Within rev-vdW-DF2, layer of Si adatoms on the (111) surface of Rh (surface cell area 1.01 nm²) is found to have a work function (7.9 per nm²) of 5.09 eV, a mean Bader charge per adsorbate (7.9 per nm²) of 0.69 e, a work function (9.9 per nm²) of 5.16 eV, a mean Bader charge per adsorbate (9.9 per nm²) of 0.56 e, a work function (11.9 per nm²) of 5.19 eV and a mean Bader charge per adsorbate (11.9 per nm²) of 0.49 e. Within ωB97M-V/SMD//B3LYP-D4, the Si-Si cleavage reaction between F⁻(aq) and the Si(SiH3)2F-SiH3 cluster model of silicon (3 added explicit waters, c(etchant) = 1 mol/L, along the associative path) (remark: this method missed its lab check; the change with temperature is unreliable) is found to have a Gibbs energy barrier at 80 °C (largest rise from the reactants or any minimum reached first) of 82.4 kJ/mol and a log10 of the Eyring rate per bond in s⁻¹ (80 °C, 1 mol/L of etchant) of 0.7.